DFT (r2SCAN) predicts that LaMgZnGe2 in I-4m2 has a computed band gap of 0.00 eV.
hybrid DFT (HSE06) predicts that GdIn3S6 in P21/m has a computed band gap of 1.93 eV.